According to r2SCAN, Li2SrP2O7 in R32 has an electron density of states mass of 0.61 m_e, an effective density of conduction states at 300 K of 1.2e+19 per cm³, a distance to the next conduction band of 1.95 eV, a hole mass of 4.7 m_e, a hole density of states mass of 9.4 m_e and an effective density of valence states at 300 K of 7.2e+20 per cm³.
According to r2SCAN, TlHgRhF6 in P312 has an electron density of states mass of 3.8 m_e, an effective density of conduction states at 300 K of 1.8e+20 per cm³, a distance to the next conduction band of 0.67 eV, a hole mass of 4.1 m_e, a hole density of states mass of 5.5 m_e and an effective density of valence states at 300 K of 3.2e+20 per cm³.
At the r2SCAN+U level, NaFe2Mo2O8(OH)·H2O in Cm shows an electron density of states mass of 9.2 m_e, an effective density of conduction states at 300 K of 7.1e+20 per cm³, a distance to the next conduction band of its spin of 0.06 eV, a hole mass of 19 m_e, a hole density of states mass of 20 m_e and an effective density of valence states at 300 K of 2.3e+21 per cm³.
According to r2SCAN, FrPaB2O6 in Pmn2_1, orthorhombic has an electron density of states mass of 20 m_e, an effective density of conduction states at 300 K of 2.3e+21 per cm³, a distance to the next conduction band of 0.00 eV, a hole mass of 1.3 m_e, a hole density of states mass of 2.2 m_e and an effective density of valence states at 300 K of 8.3e+19 per cm³.
At the r2SCAN+U level, YU2O6 in Imm2, orthorhombic shows an electron density of states mass of 5.7 m_e, an effective density of conduction states at 300 K of 3.4e+20 per cm³, a distance to the next conduction band of its spin of 0.07 eV, a hole mass of 16 m_e, a hole density of states mass of 19 m_e and an effective density of valence states at 300 K of 2.1e+21 per cm³.
At the r2SCAN level, CaEuNCl in R3m, rhombohedral shows an electron density of states mass of 1.2 m_e, an effective density of conduction states at 300 K of 3.3e+19 per cm³, a distance to the next conduction band of its spin of 2.05 eV, a distance to the conduction bottom of the other spin of 0.26 eV, a hole density of states mass of 36 m_e and an effective density of valence states at 300 K of 5.4e+21 per cm³.
According to r2SCAN+U+rVV10, TlFeCl3 in C2/m has an electron density of states mass of 17 m_e, an effective density of conduction states at 300 K of 1.7e+21 per cm³, a distance to the next conduction band of its spin of 0.00 eV, a hole mass of 41 m_e, a hole density of states mass of 16 m_e and an effective density of valence states at 300 K of 1.6e+21 per cm³.
At the r2SCAN level, Li3GdAs2 in P-3m1, trigonal shows an electron density of states mass of 1.1 m_e, an effective density of conduction states at 300 K of 2.8e+19 per cm³, a distance to the next conduction band of its spin of 0.53 eV, a hole mass of 0.41 m_e, a hole density of states mass of 0.76 m_e and an effective density of valence states at 300 K of 1.7e+19 per cm³.
According to r2SCAN, YbAgMo2O8 in I-4, tetragonal has an electron density of states mass of 18 m_e, an effective density of conduction states at 300 K of 1.9e+21 per cm³, a distance to the next conduction band of its spin of 2.21 eV, a distance to the conduction bottom of the other spin of 2.21 eV, a hole mass of 11 m_e and a hole density of states mass of 12 m_e.
At the r2SCAN+rVV10 level, Y6PtI10 in P-1, triclinic shows an electron density of states mass of 1.5 m_e, an effective density of conduction states at 300 K of 4.5e+19 per cm³, a distance to the next conduction band of 0.11 eV, a hole mass of 1.7 m_e, a hole density of states mass of 2.5 m_e and an effective density of valence states at 300 K of 9.9e+19 per cm³.
At the r2SCAN level, CsPuBS4 in P-1, triclinic shows an electron density of states mass of 15 m_e, an effective density of conduction states at 300 K of 1.4e+21 per cm³, a distance to the next conduction band of its spin of 0.02 eV, a hole mass of 1.3 m_e, a hole density of states mass of 2.6 m_e and an effective density of valence states at 300 K of 1e+20 per cm³.
According to r2SCAN+rVV10, C9H8N2O7 in Fdd2, orthorhombic has an electron density of states mass of 10 m_e, an effective density of conduction states at 300 K of 8e+20 per cm³, a distance to the next conduction band of 0.00 eV, a hole mass of 16 m_e, a hole density of states mass of 15 m_e and an effective density of valence states at 300 K of 1.5e+21 per cm³.